Simulation summary

PET-OMAD-S (machine-learned potential) predicts that AlNbTiC (space group P6₃mc) has a formation energy of -0.69 eV/atom.

LAK predicts that W₃Te₄S₂ (space group P1) (remark: doubtful: it includes the strain energy of another functional's geometry) has a formation energy of -0.25 eV/atom.